Simulation summary

Calculations on YCu4Ga2 (space group I4/mmm) with WC yield a mean density of states in a window of roughly ±0.2 eV centred on EF of 0.338 states/eV per atom. With GGA-PBEsol, we obtain for HfTiZn (space group P4/nmm) a mean density of states in a window of roughly ±0.2 eV centred on EF of 1.246 states/eV per atom, a GH of 22.85 GPa, an E_VRH of 64.06 GPa, a single-crystal elastic constant C11 of 124.8 GPa, a single-crystal elastic constant C12 of 108.0 GPa and a single-crystal elastic constant C13 of 91.38 GPa. With HSE06 hybrid DFT, we obtain for Au5In (space group P-62m) a mean density of states in a window of roughly ±0.2 eV centred on EF of 0.256 states/eV per atom. With optB88-vdW, we obtain for ordered Cd0.75Mg0.25O (space group Pmmm) a mean density of states in a window of roughly ±0.2 eV centred on EF of 0.062 states/eV per atom. With HSE06 hybrid DFT, we obtain for BaZnGe (space group P-6m2) a mean density of states in a window of roughly ±0.2 eV centred on EF of 0.260 states/eV per atom and an average Fermi velocity of 1.965 10⁵ m/s. Calculations on Mg2RhAu4 (space group I4/mmm) with r2SCAN+rVV10 yield a mean density of states in a window of roughly ±0.2 eV centred on EF of 0.318 states/eV per atom. Calculations on In2GaAs2Sb (space group P3m1) (uniaxial strain ∥ [0001]: +1.6%, transverse dimensions constant) with r2SCAN meta-GGA yield a mean density of states in a window of roughly ±0.2 eV centred on EF of 0.049 states/eV per atom, a ΔE vs. the undeformed cell of 2.488 meV atom⁻¹ and an applied uniaxial stress (σ > 0 for tension) of 1.714 GPa. Calculations on KIn2 (space group Imma) with GGA-PBEsol yield a mean density of states in a window of roughly ±0.2 eV centred on EF of 0.600 states/eV per atom. With WC, we obtain for TiNbNi2Zn2 (space group P-3m1) a mean density of states in a window of roughly ±0.2 eV centred on EF of 0.445 states/eV per atom. With HISS, we obtain for TiAl3-type VPd3 (ε_biax = +1% in the (001) plane) a mean density of states in a window of roughly ±0.2 eV centred on EF of 0.267 states/eV per atom, a degree of spin polarisation around EF of -32.72 % and a maximum atom-resolved spin moment of 2.454 μ_B. With HSE06 hybrid DFT, we obtain for Ta2Si (space group I4/mcm) (ε_biax = -3% in the (001) plane) a mean density of states in a window of roughly ±0.2 eV centred on EF of 0.364 states/eV per atom, a ΔE vs. the undeformed cell of 34.77 meV atom⁻¹ and an average in-plane stress (tensile positive) of -12.32 GPa. Calculations on anti-ReO3-type Na3N with MN15-L yield a mean density of states in a window of roughly ±0.2 eV centred on EF of 0.677 states/eV per atom and an average Fermi velocity of 1.301 10⁵ m/s. Calculations on sudovikovite (PtSe2) with HLE17 yield a mean density of states in a window of roughly ±0.2 eV centred on EF of 0.174 states/eV per atom and an average Fermi velocity of 3.258 10⁵ m/s. Calculations on AlMo7 (space group P4/mmm) with AM05 yield a mean density of states in a window of roughly ±0.2 eV centred on EF of 0.736 states/eV per atom. With TASK, we obtain for PtPd3Ge2Si2 (space group Amm2) a mean density of states in a window of roughly ±0.2 eV centred on EF of 0.203 states/eV per atom. Calculations on Zr2PtPdGa2 (space group P-6m2) with mBEEF yield a mean density of states in a window of roughly ±0.2 eV centred on EF of 0.551 states/eV per atom. With GGA-PBEsol, we obtain for Ba2N2Br (space group C2/c) (-1.6% uniaxial deformation along [100]) a mean density of states in a window of roughly ±0.2 eV centred on EF of 0.438 states/eV per atom, a ΔE vs. the undeformed cell of 0.775 meV atom⁻¹ and an applied uniaxial stress (σ > 0 for tension) of -0.720 GPa. With DFT-LDA, we obtain for BaSn3Pd (space group I4mm) a mean density of states in a window of roughly ±0.2 eV centred on EF of 0.355 states/eV per atom. With r2SCAN+SOC, we obtain for Mg4Pt3AuGa2 (space group C2) (ε_biax = +2% in the (001) plane) a mean density of states in a window of roughly ±0.2 eV centred on EF of 0.286 states/eV per atom, a ΔE vs. the undeformed cell of 7.679 meV atom⁻¹ and an average in-plane stress (tensile positive) of 3.364 GPa. With r2SCAN+SOC, we obtain for SrAlN (space group P4/nmm) a mean density of states in a window of roughly ±0.2 eV centred on EF of 0.174 states/eV per atom. With r2SCAN-L, we obtain for SbSO (space group I4/mmm) (+2% uniaxial deformation along [110]) a mean density of states in a window of roughly ±0.2 eV centred on EF of 0.098 states/eV per atom. With HSE06 hybrid DFT, we obtain for ScNbMoGa (space group P4mm) (-0.5% biaxial strain in the (110) plane) a mean density of states in a window of roughly ±0.2 eV centred on EF of 0.514 states/eV per atom, an average Fermi velocity of 4.154 10⁵ m/s, a ΔE vs. the undeformed cell of 0.383 meV atom⁻¹ and an average in-plane stress (tensile positive) of -0.773 GPa. Calculations on In2S (space group C2/m) with GGA-PBEsol yield a mean density of states in a window of roughly ±0.2 eV centred on EF of 0.221 states/eV per atom. With DFT-LDA, we obtain for ordered Zr0.5Hf0.5N (space group Pmmn) a mean density of states in a window of roughly ±0.2 eV centred on EF of 0.300 states/eV per atom.